Within r2SCAN+U, rhodium vanadate (P2$_{1}$) is found to have a computed least direct gap of 0.62 eV. Within r2SCAN0, zircon-type ScAsO4 (I41/amd) is found to have a computed least direct gap of 7.49 eV, a density of 4.49 g/cm³ and an energy above competing phases of -126 meV/atom. Within r2SCANh, tristrontium tungstate (P2$_{1}$/c) is found to have a computed least direct gap of 4.55 eV, a computed band gap with spin-orbit coupling of 4.31 eV, a density of 6.15 g/cm³ and an energy above competing phases of 6 meV/atom. ordered Mg$_{0.75}$Zn$_{0.25}$O (R$\bar{3}$m) was studied in HSE, where its computed least direct gap equals 5.29 eV. Within HSE, Li2AgI3 (Cmc21) is found to have a computed least direct gap of 3.69 eV. Within HSE, MgGaCrO$_{4}$ (Imma) is found to have a computed least direct gap of 4.94 eV. Within HSE, CsAsS$_{3}$ (C2/m) is found to have a computed least direct gap of 2.42 eV. KV$_{3}$Te$_{3}$ (P$\bar{1}$) was studied in r2SCAN+rVV10, where its computed least direct gap equals 0.16 eV and its computed band gap with spin-orbit coupling equals 0.11 eV. LuCuO2 (R-3m) was studied in HSE, where its computed least direct gap equals 4.10 eV. Within HSE, chalcocyanite (copper(II) sulfate) is found to have a computed least direct gap of 3.95 eV. InAl$_{2}$Te$_{3}$ (C2/m) was studied in HSE06+D3, where its computed least direct gap equals 1.71 eV and its density equals 4.93 g/cm³. RbZr$_{2}$N$_{3}$ (I4/mmm) was studied in r2SCANh, where its computed least direct gap equals 2.08 eV, its computed band gap with spin-orbit coupling equals 2.04 eV, its density equals 5.37 g/cm³ and its energy above competing phases equals -68 meV/atom. When Bi2S3 (Pnma) is measured, the smallest direct gap is 1.7 eV (electrodeposited film). When Bi2S3 (orthorhombic, Pnma) is measured, the band gap is 1.25 eV and the density is 6.78 g/cm³ (298 K). Within HSE06+D3, bismuth(III) sulfide (R$\bar{3}$m) is found to have a computed least direct gap of 1.11 eV, a computed band gap with spin-orbit coupling of 0.40 eV, a density of 6.90 g/cm³ and an energy above competing phases of 49 meV/atom. Within r²SCAN, LaYMgTeSe3 (Pnma) is found to have a computed least direct gap of 2.05 eV. BaZn(CN$_{2}$)$_{2}$ (I$\bar{4}$2d) was studied in HSE, where its computed least direct gap equals 5.08 eV and its computed band gap with spin-orbit coupling equals 5.05 eV. Within HSE, OsGa2 (Fddd) is found to have a computed least direct gap of 1.58 eV and a computed band gap with spin-orbit coupling of 1.21 eV.